DFT results

Sodium on the magnesium site (Na_{Mg}) in Mg2AgAlS4 (space group I-42m, #121) (substitution level 1/10) was studied in DFT-r2SCAN, where its total spin magnetic moment of the cell equals 1 μ_B and its maximum atom-resolved spin moment equals 0.065 μ_B. Within rVV10, VSe2 (space group Cmcm) is found to have an a of 3.378 angstrom, a b of 5.851 angstrom, a length of lattice vector c of 12.80 angstrom, a density of 5.484 g/cm3, an average nearest-neighbor distance ⟨dNN⟩ of 2.526 angstrom and an average bond length from V to its 6 closest atoms of 2.526 angstrom.